DFT results

Formula  Space group  Case  Theory  Remark  Electron effective mass m* [m₀]
monoclinic gallium aluminum antimonide GaAlSb$_2$  Pm  +1.6% uniaxial strain along [010]  PBEsol  doubtful: the gap is so narrow that the bands may be inverted  0.03
trigonal PbTi$_2$SiO$_8$  P3m1  at 3 GPa  r2SCAN  -  0.84